Computed values

Task: estimate the HSE06 result for oxygen vacancy with incorporated fluorine near the interface of amorphous SiO2 on amorphous InGaZnO4, model 2 (z = 1.3 Å into amorphous InGaZnO4, with z = 0 at interface 2) (remark: one site in one model; a lower structure may be missing; not checked against measurements).
Answer: binding energy (positive if bound) relative to a free F atom (Fermi level at the VBM of amorphous InGaZnO4) 2.56 eV, binding energy (positive if bound) relative to a free F atom (Fermi level at mid-gap of amorphous InGaZnO4) 3.87 eV and binding energy (positive if bound) relative to a free F atom (Fermi level at the CBM of amorphous InGaZnO4) 5.18 eV